{"formula": "Nb₃Pd₂", "sg": "I4/mmm", "xc": "TPSS", "DOS within ~0.2 eV of EF [states/eV per atom]": 0.752}
{"formula": "GeSi₆C", "sg": "P3m1", "xc": "HSE", "DOS within ~0.2 eV of EF [states/eV per atom]": 0.027}
{"formula": "NiAs-type TiS", "case": "+4.5% [11-20]/[1-100] shear strain", "xc": "GGA-PBEsol", "DOS within ~0.2 eV of EF [states/eV per atom]": 0.514, "mean Fermi velocity ⟨vF⟩ [10⁵ m/s]": 2.797, "strain energy [meV/atom]": 5.523, "stress in shear [GPa]": 3.087}
{"formula": "3R-NbSe₂", "xc": "optB88-vdW", "DOS within ~0.2 eV of EF [states/eV per atom]": 1.001, "mean Fermi velocity ⟨vF⟩ [10⁵ m/s]": 2.176}
{"formula": "ordered PbGe₀.₆Si₀.₄", "sg": "R3m", "case": "with the lattice vectors of Sn₅Ge₃Si₂", "xc": "r²SCAN", "remark": "doubtful", "DOS within ~0.2 eV of EF [states/eV per atom]": 0.382}
{"formula": "TiWPtAl₃", "sg": "Amm2", "xc": "r²SCAN+SOC", "DOS within ~0.2 eV of EF [states/eV per atom]": 0.338}
{"formula": "CaMgSb", "sg": "I4/mmm", "xc": "LAK", "DOS within ~0.2 eV of EF [states/eV per atom]": 0.196}
{"formula": "In₄N₃P", "sg": "P3m1", "xc": "HSE", "DOS within ~0.2 eV of EF [states/eV per atom]": 0.072}
{"formula": "ZrCr₂", "sg": "Fd-3m", "case": "with the lattice vectors of NbCr₂", "xc": "r²SCAN", "DOS within ~0.2 eV of EF [states/eV per atom]": 0.605, "largest atomic spin magnetic moment [μB]": 0.000}
{"formula": "TiAlSb", "sg": "P4/nmm", "case": "with the lattice vectors of TiGaSb", "xc": "GGA-PBEsol", "DOS within ~0.2 eV of EF [states/eV per atom]": 0.803, "direction-averaged Drude plasma frequency [eV]": 4.356, "ħω_p,ab [eV]": 4.766, "Drude plasma frequency for light polarized along c [eV]": 3.389, "directionally averaged resistivity–mean free path product [10⁻¹⁶ Ω m²]": 10.92, "(ρλ)_ab [10⁻¹⁶ Ω m²]": 9.569}
{"formula": "WV₃N₄", "sg": "Cmm2", "xc": "r²SCAN", "DOS within ~0.2 eV of EF [states/eV per atom]": 0.324}
{"formula": "inverse Heusler Ti₂CoGa", "xc": "OFR2", "DOS within ~0.2 eV of EF [states/eV per atom]": 0.723, "mean Fermi velocity ⟨vF⟩ [10⁵ m/s]": 1.672, "spin polarization ratio near the Fermi energy [%]": 98.00, "largest atomic spin magnetic moment [μB]": 1.164}
{"formula": "Rh₄Ni", "sg": "I4/m", "case": "pressurized to 5 GPa", "xc": "LDA (VWN)", "DOS within ~0.2 eV of EF [states/eV per atom]": 1.477}
{"formula": "Cu₃Sn", "sg": "P6₃/mmc", "case": "+0.75% [1-100]/[11-20] shear strain", "xc": "GGA-PBEsol", "remark": "doubtful", "DOS within ~0.2 eV of EF [states/eV per atom]": 0.288}
{"formula": "Mo₃N₂", "sg": "R-3m", "xc": "r²SCAN+rVV10", "DOS within ~0.2 eV of EF [states/eV per atom]": 0.518}
{"formula": "YAg₂Zn₂", "sg": "I4/mmm", "case": "-2.4% (110) biaxial strain", "xc": "WC", "DOS within ~0.2 eV of EF [states/eV per atom]": 0.533, "strain energy [meV/atom]": 12.88, "mean in-plane stress (negative in compression) [GPa]": -4.686}